Calculated properties

Crystal, Functional, Remark, Energy of the helper-mediated transition state (TS) on nitride [eV], Fraction of the nitride etch rate due to the additive, Transition state energy on oxide with the additive [eV], log₁₀ of the nitride selectivity S_nitride
"HF with trifluoroacetic acid, 200 °C, 3000 Pa", "PySCF (B3LYP, small basis)", "the pressure is the additive's, beside 1,000 Pa of HF", -0.44, 0.95, 0.11, 3.62